{"formula": "monoclinic Cd1 Se2 Te3 Zn4", "sg": "Cm", "case": "P substitutional on Te (next to 3 Cd and 1 Zn), 1 of 9 replaced", "xc": "DFT (r2SCAN)", "lattice constant a [Å]": 7.281, "lattice constant b [Å]": 4.219, "lattice constant c [Å]": 17.56, "mean distance from the doped site to its 4 nearest neighbours [Å]": 2.442, "change in volume per atom [%]": -2.459}
{"formula": "monoclinic Ga1 In5 P6", "sg": "P2", "case": "C substitutional on P (next to 1 Ga and 3 In), 1 of 12 replaced", "xc": "DFT (r2SCAN)", "lattice constant a [Å]": 5.763, "lattice constant b [Å]": 5.738, "lattice constant c [Å]": 9.111, "mean distance from the doped site to its 4 nearest neighbours [Å]": 2.179, "change in volume per atom [%]": -3.704}
{"formula": "monoclinic Mn1 Sb5 Zr10", "sg": "C2", "xc": "DFT (r2SCAN)", "lattice constant a [Å]": 12.51, "lattice constant b [Å]": 11.19, "lattice constant c [Å]": 5.581}
{"formula": "KTiS2", "sg": "R-3m", "xc": "DFT (r2SCAN)", "lattice constant a [Å]": 3.602, "lattice constant c [Å]": 21.92, "density [g/cm³]": 3.056, "mean distance to the nearest neighbour [Å]": 2.644, "mean distance from Ti to its 6 nearest neighbours [Å]": 2.501}
{"formula": "cubic ZnTe", "xc": "DFT (r2SCAN)", "lattice constant a [Å]": 6.112, "density [g/cm³]": 5.613, "mean distance to the nearest neighbour [Å]": 2.647, "shortest distance between two atoms [Å]": 2.647, "measured": "a = 6.104 Å (cubic, 300 K), density = 5.65 g/cm³ (zincblende, 300 K)"}
{"formula": "Pd2AuSnSb", "sg": "P3m1", "xc": "DFT (r2SCAN)", "lattice constant a [Å]": 4.492, "lattice constant c [Å]": 5.674}
{"formula": "chalcopyrite AgAlSe2", "case": "Co substitutional on Al, with 6.25% cobalt", "xc": "DFT (r2SCAN)", "lattice constant a [Å]": 5.992, "lattice constant c [Å]": 10.94, "mean distance from the doped site to its 4 nearest neighbours [Å]": 2.361, "change in volume per atom [%]": -0.264}
{"formula": "hexagonal Au1 Ca1 P1", "sg": "P6_3/mmc", "case": "Si substitutional on P, 1 of 8 replaced", "xc": "DFT (r2SCAN)", "lattice constant a [Å]": 4.242, "lattice constant c [Å]": 8.076, "mean distance from the doped site to its 3 nearest neighbours [Å]": 2.409, "change in volume per atom [%]": 0.617}
{"formula": "Ca2Zn3Ga4Al", "sg": "P-4m2", "xc": "DFT (r2SCAN)", "lattice constant a [Å]": 4.113, "lattice constant c [Å]": 11.15}
{"formula": "Ta4GaGeC2", "sg": "Amm2", "xc": "DFT (r2SCAN)", "lattice constant a [Å]": 12.90, "lattice constant b [Å]": 3.187, "lattice constant c [Å]": 5.526, "density [g/cm³]": 13.01, "mean distance to the nearest neighbour [Å]": 2.328, "mean distance from Ge to its 12 nearest neighbours [Å]": 2.942}
{"formula": "tetragonal P2 Rh5 Sn1 Y1", "sg": "P4/mmm", "xc": "DFT (r2SCAN)", "lattice constant a [Å]": 4.014, "lattice constant c [Å]": 8.596}
{"formula": "NiSeO4", "sg": "Cmcm", "case": "Nb substituting for Se, 1 in 6", "xc": "DFT (r2SCAN)", "lattice constant a [Å]": 5.481, "lattice constant b [Å]": 8.171, "lattice constant c [Å]": 6.256, "mean distance from the doped site to its 4 nearest neighbours [Å]": 1.847, "change in volume per atom [%]": 0.762}